ZnIn2SnSb4 (space group Fmm2) | PET-OMAD-S+D3(BJ) (machine-learned potential) | volume per atom 31.5 Å³/atom
ScCo₂Ga (space group No. 63) | MACE-MPA-0 (machine-learned potential) (remark: doubtful: it relaxed to a cell whose proportions differ from the given one's by over 8%) | volume per atom 14.2 Å³/atom
FeCoSi (space group No. 156) | PET-OMat-S (machine-learned potential) | volume per atom 10.9 Å³/atom
C6H12N2S4Sn (space group C2/c) | rVV10 | volume per atom 12.1 Å³/atom
Ga₂AlN₂Sb (space group No. 44) | r2SCAN meta-GGA | volume per atom 17.9 Å³/atom
aluminum diboride (space group No. 191) | MACE-MPA-0 (machine-learned potential) | volume per atom 8.4 Å³/atom
CoNi₁₂Cu₃ (space group No. 123) | EAM (force field) | volume per atom 11.1 Å³/atom
TiCo4Ga3 (space group I4/mmm), at 9 GPa | DFT (PBEsol) | volume per atom 11.2 Å³/atom